DFT results

We ran transition-state theory on r2SCAN+rVV10 on the reaction [C3H7O]* + Hf(NMe2)4 → NMe2* + [C3H7O]Hf(NMe2)3 (Hf(NMe2)4 = tetrakis(dimethylamido)hafnium) at a full inhibitor layer of isopropanol (bound by iPrOH + OH* → C3H7O* + H2O; 5.0 per nm²), less one molecule per cell, on amorphous HfO2 with 6.7 OH per nm² (1.19 nm² cell, gas at 10 Pa) (remark: not checked against measurements; an unconfirmed saddle; one patch of a glass that a learned potential made; with estimated vibrations) and found that its log10(r$_{net}$ / s⁻¹) per site at 150 °C, competing reactions neglected is -35.0, its log10(r$_{net}$ / s⁻¹) per site at 250 °C, competing reactions neglected is -29.8 and its log10(r$_{net}$ / s⁻¹) per site at 350 °C, competing reactions neglected is -26.2.
When the reaction [C6H6N]* + WCl5 → Cl* + [C6H6N]WCl4 at a full inhibitor layer of aniline (bound by aniline → C6H6N* + ½ H2; 4.5 per nm²) on clean TiN (100) facet (1.78 nm² supercell) is calculated with rev-vdW-DF2//r2SCAN+rVV10 (remark: not checked against measurements; from a constrained structure, not a true saddle; the top may be a constrained point on the way into the layer), the TS energy relative to separated reactants is 1.33 eV.
When Co(CO)3(NO) adsorbed on a full inhibitor layer of (dimethylamino)trimethylsilane (bound by SiMe3(NMe2) + H* → SiC3H9* + C2H7N; 0.7 per nm²) on methylated amorphous SiO$_{2}$ with 2.8 Si-CH$_{3}$/nm² and 1.4 OH/nm² (model of SiOCH) (1.45 nm² supercell) is calculated with transition-state theory on ωB97M-V//r2SCAN+rVV10 (remark: not checked against measurements; its electronic state is in doubt; one patch of a glass that a learned potential made; the slab may have a lower form; with estimated vibrations), the E$_{a}$(molecular desorption, 250 °C) in the Arrhenius rate law is 0.47 eV, the base-10 logarithm of the rate constant for desorption of the intact molecule in s⁻¹ at 150 °C is 11.1, the base-10 logarithm of the rate constant for desorption of the intact molecule in s⁻¹ at 250 °C is 12.2 and the base-10 logarithm of the rate constant for desorption of the intact molecule in s⁻¹ at 350 °C is 12.9.